Calculated properties

KLiCdS2 [I-4m2] by r²SCAN+rVV10 => hole conductivity effective mass (directional harmonic mean) 0.904 mₑ
Ag3NO3S [R3c] by PBEsol => hole conductivity effective mass (directional harmonic mean) 1.853 mₑ, GH 7.83 GPa, VRH Young's modulus 22.20 GPa, stiffness matrix element C11 68.70 GPa, stiffness matrix element C12 36.52 GPa, stiffness matrix element C13 36.50 GPa
NbPtGa [F-43m] by LDA (remark: doubtful) => hole conductivity effective mass (directional harmonic mean) 0.157 mₑ
SrSnS3 [R-3c] by MGGAC => hole conductivity effective mass (directional harmonic mean) 0.723 mₑ
NbOClBr2 [C2] by r²SCAN+D3(BJ)-ATM => hole conductivity effective mass (directional harmonic mean) 1.994 mₑ
KBa2SbO5 [Immm] by GAM (remark: doubtful) => hole conductivity effective mass (directional harmonic mean) 1.978 mₑ
NaLi2Sb [R3m] by PBEsol (remark: doubtful) => hole conductivity effective mass (directional harmonic mean) 0.268 mₑ
Mg6TeS5 [Cm] by TASK (remark: doubtful) => hole conductivity effective mass (directional harmonic mean) 1.047 mₑ
Al4Se3SCl4 [P1] by rVV10 => hole conductivity effective mass (directional harmonic mean) 1.098 mₑ, GH 10.21 GPa, VRH Young's modulus 26.03 GPa, ω_max(Γ) of the simulation cell 531.6 1/cm, mixing enthalpy with respect to C2/m AlSCl and C2/m AlSeCl 2.164 meV per atom, Poisson's ratio νH in the Hill approximation 0.275
KLaS2 [P6_3/mmc] by BEEF-vdW => hole conductivity effective mass (directional harmonic mean) 1.685 mₑ, GH 21.36 GPa, VRH Young's modulus 53.75 GPa, stiffness matrix element C11 75.99 GPa, stiffness matrix element C12 25.07 GPa
LiInS2 [R3m] by r2SCAN => hole conductivity effective mass (directional harmonic mean) 0.844 mₑ
Rb2SnH6 [Fm-3m] by MGGAC => hole conductivity effective mass (directional harmonic mean) 1.188 mₑ
SrAcInO4 [I4mm] by r2SCAN => hole conductivity effective mass (directional harmonic mean) 0.713 mₑ
Pb3Ga3Ge2SbO14 [P321] by SG4 => hole conductivity effective mass (directional harmonic mean) 1.639 mₑ
Al2NP [P3m1] by rSCAN (remark: doubtful: the gap is so narrow that the bands may be inverted) => hole conductivity effective mass (directional harmonic mean) 0.422 mₑ
H2InI2Br3 [P1] by PBEsol+D3(BJ) => hole conductivity effective mass (directional harmonic mean) 0.799 mₑ, mixing enthalpy with respect to P1 H2InI5 and P1 H2InBr5 14.79 meV per atom